TASK gives interstitial H near the SiO2/Si0.5Ge0.5(001) interface, with the Si0.5Ge0.5 strained to Si (8.6 Å into the Si0.5Ge0.5 from interface 1, bonded to 1 Ge + 1 Si at charge +1, bonded to 1 Si at charge -1) (remark: one site in one model; shallow levels aren't counted; includes a wider rearrangement of the stack) a stable charge state q at EF = EV (Si0.5Ge0.5) of 1 e and a q (EF at Si0.5Ge0.5 CBM) of -1 e.